Computed values

Within PBEsol, Nb₅CrRuPd in Pmm2, No. 25 is found to have a density of 9.374 g cm⁻³, an average nearest-neighbor distance of 2.562 Å, a lattice parameter a of 5.058 Å, a b-axis lattice constant of 5.058 Å, a c of 5.013 Å and an average distance from Cr to its 14 nearest neighbors of 2.926 Å.
Within PBEsol, Ba₃SrRhAu in Pmm2, No. 25 (remark: doubtful: the cell and its end members may not have kept one structure) is found to have an excess enthalpy over a mechanical mixture of P4/mmm Sr₄RhAu and P4/mmm Ba₄RhAu of 3.974 meV per atom.
Se substituting for Sb (site 2 of 2) in GaAlPSb in Pm (1 in 8) was studied in PBEsol, where its energy of substitution equals -0.2 eV.
Within PBEsol, a tin-for-cadmium substitution in B2 YbCd (1 in 16) is found to have an energy of substitution of -0.9 eV.
Within HLE16, Li₂VGeO₅ in P4/nmm, No. 129 is found to have a theoretical width of the largest electronic gap close to EF of 1.349 eV and a theoretical highest occupied to lowest unoccupied eigenvalue gap of 0.826 eV.
Within rVV10, an arsenic-for-tellurium substitution (next to 1 Mo and 2 Nb) in NbMo₃Se₆Te₂ in P1, No. 1 (1 in 4) (remark: doubtful: it relaxed to a cell whose proportions differ from the given one's by over 8%) is found to have a near-Fermi-level density of states (DOS, window half-width ≈ 0.4 eV) of 0.378 states/eV per atom.
Within LDA, BaCuSi in P6̄m2, No. 187 is found to have a theoretical bandgap energy of 0.0 eV.
Sc2CrC2 in C2/m was studied in r²SCAN, where its density equals 4.098 g cm⁻³, its average nearest-neighbor distance equals 2.017 Å, its lattice parameter a equals 10.26 Å, its b-axis lattice constant equals 4.703 Å, its c equals 6.243 Å and its interaxial angle β in the conventional cell equals 116.8 degrees.
PbCdBr₂I₂ in P1̄, No. 2 was studied in rVV10 (remark: doubtful: it relaxed to a cell whose proportions differ from the given one's by over 8%), where its mean atomic volume equals 36 Å³/atom.
Within MS1, a neutral Hf vacancy (site 2 of 2) in Hf4InTe8 in R-3m (26-atom cell) is found to have a near-Fermi-level density of states (DOS, window half-width ≈ 0.4 eV) of 0.370 states/eV per atom.
Within MGGAC, the Mg₃Se₂Te(010) surface in Cc, No. 9 (19.4 Å film) is found to have an electron affinity (EA) of 3.0 eV.
Sr₄SnS₅ in I4/m, No. 87 was studied in r²SCAN, where its lattice parameter a equals 9.511 Å, its c equals 6.001 Å, its density equals 3.851 g cm⁻³, its average nearest-neighbor distance equals 2.993 Å and its average distance from Sr to its 6 nearest neighbors equals 3.009 Å.
The (001) surface of HfTa2Nb2C5 in C2/m (10.0 Å film) was studied in HSE06, where its theoretical bandgap energy equals 0.0 eV.
Measurements on bulk Ta2Al (P42/mnm) find a band gap of 0 eV (metallic, no gap). the Ta₂Al(001) surface in I4₁/amd, No. 141 (6.5 Å film) was studied in PBEsol, where its theoretical bandgap energy equals 0.0 eV.
Within r2SCAN+D3(BJ), Y₄Zr₃O₁₂ in P1̄, No. 2 is found to have a theoretical width of the largest electronic gap close to EF of 4.748 eV and a theoretical highest occupied to lowest unoccupied eigenvalue gap of 4.748 eV.
the Mn₃P(001) surface in Cmcm, No. 63 (5.2 Å film) was studied in PBEsol (remark: not the ground state; doubtful), where its surface energy σ equals 2.7 J/m2.